Simulation summary

[PBEsol] Br6CaCsSb (P312, #149), (11-20) slab, 14.7 Å thick film: conduction band minimum below the vacuum level = 3.6 eV